Calculated properties

Q: What does PBEsol on HSE06 geometries give for a Mn-for-Ga substitution (Mn(Ga)) in IGZO [P2/m] (Ga and Zn ordered in rows, charge +1, spin 3/2, about Cs symmetry, nucleus: In with 6 O at 2.15 to 2.33 Å, 3.65 Å from the atom with the most spin) (remark: the isotropic part lacks core polarization)?
A: The ¹¹⁵In isotropic hyperfine constant is 11.9 MHz and the anisotropic ¹¹⁵In hyperfine interaction constant b (A∥ = a + 2b) is 1.22 MHz.

Q: What does PBEsol on HSE06 geometries give for a Ga-for-In substitution (Ga(In)) in c-indium oxide (charge +1, spin 1/2, on the In site with 6 O at a mean 2.18 Å, about C1 symmetry, nucleus: In with 5 O at 2.09 to 2.19 Å, 2.54 Å from the atom with the most spin) (remark: the isotropic part lacks core polarization)?
A: The ¹¹⁵In isotropic hyperfine constant is -121 MHz and the anisotropic ¹¹⁵In hyperfine interaction constant b (A∥ = a + 2b) is -0.39 MHz.